Computed values

alpha-Zn2V2O7 (space group C2/c) (-1.5% uniaxial strain along [001], other dimensions held) was studied in r²SCAN+rVV10, where its E_strain equals 1.408 meV atom⁻¹ and its uniaxial stress σ (positive in tension) equals -2.306 GPa.
Within PET-OMat-S+D3(BJ) (machine-learned potential), Sb2Se2Te (space group R3m) (-2% strain applied along the [0001] axis) is found to have an E_strain of 0.967 meV atom⁻¹ and a uniaxial stress σ (positive in tension) of -0.547 GPa.